* trigonal BaRuTaO<sub>6</sub> (P312): r2SCAN magnitude of the Ru spin magnetic moment with spin-orbit coupling 1.61 Bohr magnetons
* trigonal TlPbUCl<sub>6</sub> (P-31c): r2SCAN+U magnitude of the U spin magnetic moment with spin-orbit coupling 2.61 Bohr magnetons, net spin magnetisation including spin-orbit coupling 2.90 μB per formula unit